* Y2SnSe (I4_1/amd): r2SCAN+rVV10 magnetization M 0.00 μB/atom
* La2NiSb (Pnma), (0 0 1) face: r2SCAN surface energy γ 0.84 J/m²
* Sc8InS4 (I4/m): r2SCAN width of the photon-energy range with indefinite permittivity 0.00 eV, chroma in the L*a*b* color space 3, lightness in CIE L*a*b* colour space 72, red–green coordinate a* -1, b* (yellowness/blueness) 3, minimum plasma energy over polarizations 1.61 eV
* Sr3LaNb3O12 (R3): r2SCAN density 5.71 g/cm3, E_compound − E_competing phases 5 meV/atom, cohesive energy per atom 6.58 eV per atom
* Ta2Co6B (Fm-3m): r2SCAN, at 300 K with vibrations equilibrium volume at room temperature (r2SCAN + phonons) 11.23 Å^3/atom
* CaThNb2O8 (C2): r2SCAN, Reuss's bound at 300 K Reuss bulk modulus K_R at room temperature (r2SCAN) 108.8 GPa
* Li2SrAl2Sn2 (R-3m): r2SCAN formation energy -0.44 eV per atom
* Mn2FeAl3 (P4/mmm), (1 0 3) face: r2SCAN electron work function 4.60 eV
* Mn3Ga2O8 (C2/m): r2SCAN+U volume 10.9 Å^3/atom
* B2 MgAg (Pm-3m): r2SCAN magnetization M 0.00 μB/atom
* Ti2CuGe4 (Cmcm): r2SCAN rigidity modulus 81 GPa, E 198 GPa
* half-Heusler VCoSb: r2SCAN width of the photon-energy range with indefinite permittivity 0.00 eV, chroma in the L*a*b* color space 4, lightness in CIE L*a*b* colour space 75, red–green coordinate a* 1, b* (yellowness/blueness) -4, minimum plasma energy over polarizations 1.87 eV
* L11 PtCu (R-3m): the Boltzmann equation for a metal (on r2SCAN's electron-phonon coupling, with PBEsol's spin-orbit correction) r2SCAN electron mean free path at room temperature, including any spin-orbit correction 23.3 nm, resistivity due to electron-phonon scattering at room temperature 4.33 μΩ-cm, r2SCAN square-wire resistivity ρ (w = 8 nm, T = 300 K, any SOC correction included) 8.5 μΩ-cm, Drude momentum relaxation time of electrons at room temperature in r2SCAN, with any spin-orbit coupling correction included 27.0 fs, ρ_max/ρ_min over directions (r2SCAN, SOC-corrected where applicable) 1.88, phonon-limited resistivity at room temperature along the most conductive direction (r2SCAN, with any spin-orbit correction) 3.65 μΩ-cm
* Sc5SiSe5 (Cm), (10-1) surface: r2SCAN surface energy γ 0.55 J/m²
* La5SnTe4 (I4/m): r2SCAN+rVV10 density 6.41 g/cm3, E_compound − E_competing phases -1 meV/atom, cohesive energy per atom 5.15 eV per atom, DOS at the Fermi level 0.54 per eV per atom
* kermesite (antimony oxysulfide): strained cells' levels (r2SCAN, without spin-orbit coupling) electron deformation potential 2.6 eV